First-principles data

## GaAlNBi [P3m1], lattice fixed to that of GaAlNSb
LAK results
density of states within about 0.2 eV of the Fermi level: 0.345 states/eV per atom
mean Fermi velocity: 5.334 10⁵ m/s

## InSnBi [Cm]
HSE06 results
density of states within about 0.2 eV of the Fermi level: 0.422 states/eV per atom
mean Fermi velocity: 9.421 10⁵ m/s

## In2B2NAs3 [Amm2], 9 GPa
r2SCAN+D4 results
density of states within about 0.2 eV of the Fermi level: 0.360 states/eV per atom

## CdSn4Se5 [I4/mmm]
LDA results
density of states within about 0.2 eV of the Fermi level: 0.082 states/eV per atom

## Fe2CrCSn [P4/mmm]
HSE06 results
density of states within about 0.2 eV of the Fermi level: 0.367 states/eV per atom
spin polarisation near the Fermi level: -2.83 %
largest spin moment on one atom: 3.211 μB

## MoCu3 [Fm-3m], on the lattice of TiCu3
LDA results
density of states within about 0.2 eV of the Fermi level: 0.779 states/eV per atom
mean Fermi velocity: 2.548 10⁵ m/s

## WGeO4 [P4/mmm]
LDA results
density of states within about 0.2 eV of the Fermi level: 0.536 states/eV per atom

## Mn4Fe3Ni [P-4m2]
r2SCAN results
density of states within about 0.2 eV of the Fermi level: 1.133 states/eV per atom
spin polarisation near the Fermi level: 6.93 %
largest spin moment on one atom: 2.965 μB